Computed values

1. Hf6Sn2O (P4/mnc, #128): r2SCAN density 12.65 g/cm³, formation energy with respect to competing phases 153 meV per atom, E_coh per atom 6.03 eV per atom, density of states at the Fermi level 0.52 per eV per atom
2. ZnIn2Se4(110) (I-4, #82): r2SCAN (remark: may be polar) surface energy γ 0.6 J/m²
3. Zr4Zn2O (P4/mmm, #123): r2SCAN E_f -1.0 eV per atom
4. γ-Cu2V2O7: r2SCAN+U (remark: without scattering by spins) κ_L along a at 300 K (BTE, r2SCAN+U) 3.17 W m-1 K-1, lattice thermal conductivity along the b axis at 300 K (BTE, r2SCAN+U) 2.20 W m-1 K-1, phonon thermal conductivity in the c direction at 300 K from the BTE with r2SCAN+U force constants 2.59 W m-1 K-1, r2SCAN+U Boltzmann-transport lattice thermal conductivity κ_l along the highest-κ direction at 300 K 3.68 W m-1 K-1, average lattice thermal conductivity of the isotopically pure crystal at 300 K (BTE, r2SCAN+U) 2.74 W m-1 K-1
5. Cu2ZnSiTe2S2(100) (C2, #5): r2SCAN VBM depth below vacuum 4.7 eV
6. Cu2GaAlSe4 (I-4, #82): r2SCAN's bands fitted to HSE06's (with spin-orbit coupling) E_g used (HSE06+SOC) 1.73 eV
7. B2 MnNi (Pm-3m, #221): r2SCAN+DMFT at 600 K with a fixed double counting relative resistivity variation (assumed scattering rate 1/τ → 0.1/τ) 18 %, electron thermal conductivity at 600 K from dynamical mean-field theory 12.49 W m-1 K-1
8. defect chalcopyrite CdIn2Se4: HSE06+D3 total magnetic moment per atom 0.0 μB per atom
9. Ba3Sb2P (P-62m), temperature: 300: PBEsol lattice thermal conductivity along the most conductive direction at 300 K from the Boltzmann transport equation with PBEsol 1.63 W m-1 K-1, κ_l,avg (300 K, isotopically pure, BTE, PBEsol) 1.47 W m-1 K-1, proportion of heat-carrying phonon scattering caused by 4-phonon interactions at 300 K (Peierls-Boltzmann equation, DFT-PBEsol) 6.2 %, MFP above which phonons contribute half of κ_L at 300 K from the Boltzmann transport equation with PBEsol 22.8 nm, κ_L along a at 300 K (PBEsol, phonon BTE) 1.38 W m-1 K-1, PBEsol phonon thermal conductivity in the b direction at 300 K from Boltzmann transport theory 1.38 W m-1 K-1
10. Co3Be2B (Cmmm): a learned potential, quasi-harmonic to first order, on a structure that the potential relaxed and DFT didn't direction-averaged linear CTE at 300 K (MLIP) 10.2 ×10⁻⁶ K⁻¹, MLIP-predicted mean CLTE, 300 K to 1000 K 12.1 ×10⁻⁶ K⁻¹, mean Grüneisen constant at 300 K using a machine-learned force field 1.71, thermal pressure coefficient at 300 K from a machine-learning potential 6.68 MPa/K, axial thermal expansivity along a at T = 300 K using a machine-learned force field 13.4 ×10⁻⁶ K⁻¹, α_b (300 K, MLIP) 8.2 ×10⁻⁶ K⁻¹
11. Ti3VN4 (Pm-3m, #221): r2SCAN largest atomic magnetic moment 1.53 Bohr magnetons, magnetic polarization J 0.00 T, magnitude of the spin polarisation of the Fermi-level density of states 0.00 %, ferromagnetic stabilization energy relative to the lowest competing magnetic order -223 meV per magnetic atom
12. CBr3F (Pnma), (120) surface: r2SCAN+rVV10 surface energy γ 0.1 J/m²
13. UH8C6O6 (P-1, #2): r2SCAN bulk modulus B 13 GPa
14. Ba2Bi2O5 (P2_1/c, #14): phonons at Γ and the response to a field (r2SCAN) static dielectric constant ε_s (AMSET input) 36.7, effective polar-optical-phonon (POP) energy 40 meV
15. Li2HfN2 (P-3m1, #164): HSE06 calculated energy gap 2.9 eV
16. Ga2ZrF6 (P-3m1, #164): r2SCAN+rVV10 E_f -3.0 eV per atom
17. RuSn (P213): r2SCAN r2SCAN Boltzmann-transport lattice thermal conductivity κ_l along the best-conducting direction at 300 K 5.02 W m-1 K-1, r2SCAN lattice thermal conductivity for 50 nm grains normalized to the bulk value at 300 K 63.2 %
18. wurtzite MgSe: AMSET without the carriers' screening of phonons (r2SCAN's bands fitted to HSE06's, with spin-orbit coupling) AMSET-calculated electron mobility μ_e at 900 K 35 cm² V⁻¹ s⁻¹, AMSET power factor at 900 K and optimal electron doping 3.7 μW/(cm K²), AMSET thermopower at n = 10¹⁹ cm⁻³ and T = 900 K -244 μV K⁻¹, peak n-type ZT at 900 K with an assumed lattice thermal conductivity 0.26, μ_e (AMSET, 900 K, second-best axis) 35 cm² V⁻¹ s⁻¹, electron POP scattering rate at 900 K (undoped crystal) 207.5 per ps
19. LaIr2Al2 (P4/nmm, #129): Eliashberg theory (on r2SCAN's linear response, with PBEsol's spin-orbit correction) linear specific heat coefficient γ_el (r2SCAN, incl. any SOC correction) 8.27 mJ/(mol K²), anisotropic Migdal–Eliashberg critical temperature T_c (r²SCAN, SOC-corrected where applicable) 1.4 K, electron-phonon coupling constant 0.56, T_c (isotropic Migdal–Eliashberg) 1.2 K, intrinsic London penetration depth from r²SCAN, with any correction for spin-orbit coupling 73 nm, coherence length ξ of the defect-free superconductor from r2SCAN, with any correction for spin-orbit interaction 304 nm
20. InPS4 (I-4, #82): a calculation of effective masses (r2SCAN on HSE06's structure, without spin-orbit coupling) energy separation between the highest and second-highest valence bands at the VBM k-point 0.57 eV
21. Ca2Ga2SiO6(OH)2 (I-42m, #121): HSE06 calculated energy gap 5.6 eV
22. Ga2GeSe (I-42d, #122): r2SCAN+rVV10 m*_e along the lightest axis 0.06 m₀, effective electron mass m_n* in the direction of largest mass 0.07 m₀, energy of the next band above the CBM at the same k-point, relative to the CBM 0.86 eV, minimum energy separation to the next conduction band for states near the CBM 0.77 eV, energy separation between the CBM and the opposite-spin conduction band edge 0.00 eV, lowest hole effective mass in any crystal direction 0.47 m₀
23. chalcopyrite MgSnAs2, temperature: 900, bands: hse06, carriers: electrons, doping: 19: r2SCAN's bands fitted to HSE06's (with spin-orbit coupling) E_g used (HSE06+SOC) 1.20 eV
24. Ti(CO3)2(110) (Pa-3, #205): r2SCAN surface energy γ 0.8 J/m²
25. antiperovskite Sr3SnO (Pm-3m, #221): r2SCAN density 4.84 g/cm³, formation energy with respect to competing phases -55 meV per atom, E_coh per atom 3.98 eV per atom, density of states at the Fermi level 0.00 per eV per atom [measured: density = 4.78 g/cm³ (perovskite type)]
26. SiTeS (P2_1/c, #14): HSE06 calculated energy gap 2.7 eV
27. ZrMn6Ga2Sn4 (P6/mmm, #191): r2SCAN total magnetic moment per atom 0.0 μB per atom
28. Ca4GdSe5 (I4/m, #87), temperature: 300, mass of: Gd, mass: 40.1: Boltzmann equation in r2SCAN, with Gd's mass set to 40.1 r²SCAN BTE mode-averaged phonon linewidth normalized by frequency at 300 K with mass substitution on one element 0.63 %, wave-like tunneling fraction of the lattice thermal conductivity at 300 K from the Boltzmann transport equation in r2SCAN with the mass of one element altered 1.59 %, relative weight of four-phonon processes in the scattering of heat-conducting phonons at 300 K after changing the mass of one atomic species (r2SCAN Boltzmann transport) 10.6 %, mean free path above which phonons carry half of the heat at 300 K (Boltzmann transport equation, r²SCAN, altered mass for one element) 43.5 nm
29. ZnIn3AsSe4 (P1, #1): HSE06 calculated smallest direct band-gap energy E_g,dir 1.67 eV, density 5.22 g/cm³, formation energy with respect to competing phases 5 meV per atom
30. NaTaN2 (Fd-3m, #227): HSE06 calculated energy gap 0.9 eV
31. Sn4Se4I (I4/m): r2SCAN+rVV10 optical transmission window width above the lowest-energy plasmon 0.00 eV, width of the energy window where the principal components of Re ε differ in sign 0.11 eV, C* value in CIELAB colour space 2, perceptual lightness L* 77, CIE a* -2, color coordinate b* 0.0
32. Hf9Cr4Fe (P63/mmc): r2SCAN mean atomic volume 19 Å^3/atom